DFT results

CrB-type YSi (Cmcm) was studied in AM05, where its density of electronic states g(E) within roughly 0.2 eV on either side of the Fermi level equals 0.541 states/eV per atom and its average v_F equals 4.307 10⁵ m/s. trigonal Ca3Cd2 (#164) (with the lattice vectors of Ca3Ag2) was studied in WC, where its density of electronic states g(E) within roughly 0.2 eV on either side of the Fermi level equals 0.721 states/eV per atom. LaRu2Zn3 (P6/mmm) was studied in hybrid DFT (HSE06), where its density of electronic states g(E) within roughly 0.2 eV on either side of the Fermi level equals 0.590 states/eV per atom. Within DFT (r2SCAN), orthorhombic YTi3 (#63) is found to have a density of electronic states g(E) within roughly 0.2 eV on either side of the Fermi level of 0.938 states/eV per atom.